At the r²SCAN level, monoclinic Y$_5$Se$_5$S$_2$ [C2/m] shows a density of states within about 0.4 eV of the Fermi level of 0.185 states/eV per atom.
At the r2SCAN+D3(BJ)-ATM level, a neutral hafnium vacancy ($\mathrm{V_{Hf}}$) in hexagonal Pd$_6$TaHf [P6$_3$/mmc] (48-atom cell) shows a density of states within about 0.4 eV of the Fermi level of 0.287 states/eV per atom.
At the GGA-PBEsol level, hexagonal Al$_2$RuHf$_6$ [P-62m] shows a density of states within about 0.4 eV of the Fermi level of 0.930 states/eV per atom.
At the rVV10 level, Pb substituting for Ta (site 2 of 2) in 6R-TaSe2 [R3m] (1 in 8) shows a density of states within about 0.4 eV of the Fermi level of 0.563 states/eV per atom.